Crystal; Case; Functional; Remark; Net Hf growth per cycle (100 °C) [atoms/nm²]; Net Si growth per cycle (100 °C) [atoms/nm²]; Net Hf growth per cycle (200 °C) [atoms/nm²]; Net Si growth per cycle (200 °C) [atoms/nm²]
thermal ALD of HfSi on Si-terminated HfSi(210) (axes b < c < a) from HfCp2Cl2, then SiCl4, then H2; doses: 10 Pa for 2 s then 100 Pa for 10 s then 100 Pa for 10 s, with 5 s purges; a mean-field microkinetic model on r²SCAN+rVV10//rev-vdW-DF2 (worse than guessing on published processes); "this model missed its lab check; the model has no sink for the precursor's carbon, so any that stays limits growth; some by-products' volatility is assumed; no growth of HfSi, with solid HfC favoured; that may be false, as this functional puts deposition too far uphill"; 0.00; 0.00; 0.00; 0.00